Computed values

Ti4AuZn in P4/mmm was studied in r²SCAN, where its density of states at the Fermi level with spin-orbit coupling equals 0.65 per eV per atom.

Zr3NbBi in C2/m was studied in r²SCAN, where its density of states at the Fermi level with spin-orbit coupling equals 0.75 per eV per atom.

SrAuBi3 in Pmn2_1 was studied in r²SCAN+rVV10, where its density of states at the Fermi level with spin-orbit coupling equals 0.36 per eV per atom.

LaRhAuGa2 in P4/nmm was studied in r²SCAN, where its density of states at the Fermi level with spin-orbit coupling equals 0.76 per eV per atom.

Within r²SCAN, La2Ir2Ga in Immm is found to have a density of states at the Fermi level with spin-orbit coupling of 0.69 per eV per atom.

Within r²SCAN+U, Ba2Zn2Ga2Cr7Sn2O22 in P-3m1 is found to have a density of states at the Fermi level with spin-orbit coupling of 0.23 per eV per atom.

Mg4In5Bi in Pmmm was studied in r²SCAN, where its density of states at the Fermi level with spin-orbit coupling equals 0.39 per eV per atom.

Within r²SCAN, SmZnSn in P63/mmc is found to have a density of states at the Fermi level with spin-orbit coupling of 0.17 per eV per atom.